Computed values

ZnO [P63mc, hexagonal] (hexagonal wurtzite, uniaxial [2-1-10] tension superimposed on a constant hydrostatic tensile preload of 2 GPa, other stresses relaxed, stress and strain zeroed after preloading) was studied in RPBE (remark: not checked against measurements), where its ideal tensile strength (first peak of the true stress) equals 17.4 GPa and its engineering tensile strain at the peak stress equals 23.8 %.
Within RPBE-D3//r2SCAN+rVV10, EtOH adsorbed on Si(100)-(2×1), with one Br on each dimer atom (coverage 0.85 per nm², intact) (remark: not checked against measurements) is found to have an adsorption energy (negative if bound) of -0.27 eV.
Within r2SCAN molecular dynamics, the recoil ejection of Cl from the surface of rearranged form of amorphous InGaZnO4 with OH, then modified (added HCl: 1.7 per nm²) (kick along the outward normal to the Cl atom, which has 1 Cl-Ga bond to the surface and is outermost, 1.16 nm² cell at 0 K, one trajectory after a recoil of 5.369 eV) (remark: a learned potential made the glass) is found to have a force pulling the Cl back (at 10.3 fs) of 2.26 eV/Å, a force pulling the Cl back (at 20.8 fs) of 2.23 eV/Å, a force pulling the Cl back (at 32.8 fs) of 1.81 eV/Å, a force pulling the Cl back (at 47.8 fs) of 1.36 eV/Å, a force pulling the Cl back (at 65.8 fs) of 0.73 eV/Å and a force pulling the Cl back (at 86.8 fs) of 0.41 eV/Å.
Within HSE06 ΔSCF, an O atom (bonded to 1 Ga at 1.97 Å, 2 Zn at 1.99 to 2.04 Å and 1 In at 2.36 Å; 2.9 Å from the defect's centre; 3.3 Å into the amorphous InGaZnO4 from the interface) at Cu on Ga's site with added H (charge -1; 3.7 Å into the amorphous InGaZnO4 from the interface) in a stack of bilayer model 2 of a-SiO2 on top of a-InGaZnO4 (remark: atoms' shifts narrowly missed their lab check; one small model of the interface; includes a wider rearrangement of the stack; a lower structure may be missing) is found to have a core-level O 1s binding-energy shift (relative to the same atom without the defect) of 0.23 eV.
A surface Si atom (bonded to 3 Ge, and to O of the adsorbate; 3.3 Å below the adsorbate-free surface's top heavy atom) beside reacted RuO4 (split into O2Ru (on Ge and Si), O (on Ge and Si) and O (on Si)) on Cl:Si0.5Ge0.5(100)-(2×1) with both atoms of every dimer singly Cl-terminated (θ = 0.82 nm⁻²) was studied in PBEsol ΔSCF on r2SCAN+rVV10 geometries (remark: its lab check passed, but had no case like this; one random arrangement of the alloy; other products may be lower), where its core-level Si 2p3/2 binding energy (from the vacuum level of the adsorbate-free surface, calibrated to one measured line) equals 106.26 eV and its core-level Si 2p3/2 binding-energy shift (relative to the substrate's own line) equals 0.90 eV.
An O atom (in C4FeO4; bonded to C; O-C 1.14 Å; one of 2 alike) of the adsorbed product of the step Fe(CO)5 → Fe(CO)4* + CO on SiO2(101) (α-cristobalite, single SiOH: 4.9 nm⁻²) (θ = 0.61 nm⁻²) was studied in r2SCAN ΔSCF on r2SCAN+rVV10 geometries (remark: not checked against measurements; the product may have lower forms), where its initial-state part of the O 1s shift (relative to O bonded to C in gaseous Fe(CO)5, a mean over 5 such atoms) equals -0.19 eV.
Within HSE06+D3(BJ), interstitial hydrogen near the interface between amorphous Al2O3 and monolayer WSe2 (interface 2, 0.4 Å deep in monolayer WSe2, binds 1 O when in charge state +1 and 2 Al when in charge state -1) (remark: one site in one model; its depth differs with its charge) is found to have a net spin moment (charge state +1) of 0.00 μB, a length of the H atom's shortest bond, to O (charge state +1) of 0.963 Å and an intrinsic atomic orbital (IAO) charge of the H atom (charge state +1) of 0.42 e.
Within PBEsol, Sc,W-codoped polar orthorhombic Hf0.5Zr0.5O2 (Pca2₁) with 6.25% Sc and 3.12% W on the cation sites (stress-free, one Zr15Hf14Sc2WO64 SQS, most favourable unconstrained ferroelectric reversal path identified in a cell of 32 f.u.) (remark: not checked against measurements) is found to have a switching barrier of 43.7 meV per formula unit.
Within r2SCAN with half a core hole, an O atom (neighbours Zn at 1.94 Å (which has 4 O), Zn at 2.02 Å (4 O), In at 2.11 Å (5 O), In at 2.31 Å (5 O); 2.4 Å from the defect) at an O vacancy (charge +2; the missing O was bonded to 2 In and 2 Zn; nearest metals Zn at 2.3 Å, Zn at 2.4 Å, In at 2.4 Å, In at 2.7 Å and Zn at 2.9 Å) in amorphous InZnO_x (In/Zn = 1/5) (1 eV broadening, energies calibrated against the measured ZnO peak) (remark: such values missed their lab check; a learned potential made the glass) is found to have an onset of the O K-edge absorption (where the cross-section reaches 0.25 Mb) of 531.60 eV, a centroid of the O K-edge absorption (over 528 to 548 eV) of 538.49 eV, a peak energy of the O K-edge absorption (1st of 4 peaks) of 533.8 eV, a peak energy of the O K-edge absorption (2nd of 4 peaks) of 536.1 eV, a peak energy of the O K-edge absorption (3rd of 4 peaks) of 539.0 eV and a peak energy of the O K-edge absorption (4th of 4 peaks) of 542.0 eV.
Within r2SCAN+rVV10, the reaction OH* + EtOH → OEt* + H2O (surface group's replacement) on β-phase Ga2O3(010) surface after hydroxylation, with areal densities of 5.8 nm⁻² for terminal OH and 5.8 nm⁻² for bridging OH (1.37 nm² simulation cell) (remark: not checked against measurements; the barrier may be largely the molecule's release from another site) is found to have an activation barrier (from the adsorbed state) of 0.74 eV, a transition-state energy (relative to the separated reactants) of -0.37 eV, a reverse barrier (from the adsorbed products) of 0.34 eV and an overall barrier (largest rise from any state to a later one, desorption included) of 1.03 eV.
Within harmonic transition-state theory on optB88-vdW//rev-vdW-DF2, the reaction chd* → cyclo[CH2CHCHCHCHCH]* + H* on Rh(111) precovered with 2.5 Me-amd per nm² (1.57 nm² cell, Me-amd: N,N'-dimethylacetamidinate, chd: 1,3-cyclohexadiene) (remark: the same calculation in rev-vdW-DF2 missed its lab check on clean surfaces' barriers; any barrier to entering the layer is left out; may be too fast, as any rise to the separated fragments isn't counted) is found to have a log10 of the reaction probability per collision from the gas (300 °C, if the layer doesn't block it) of 0.0.
Within HSE06, Y-site Co in cubic Y2O3 [Ia-3, cubic] (Y sublattice position coordinated by 6 O atoms, mean separation 2.28 Å, total spin magnetization 6 μB (charge state +2), 5 μB (charge state +1), metastable state of the +1 defect) (remark: the same atoms are lower as another defect; the spin is unsure; a lower electronic state was found; the host also self-traps holes; such energies were too low in their lab check) is found to have a vertical photoionization energy (hole release from charge +2) of 1.87 eV.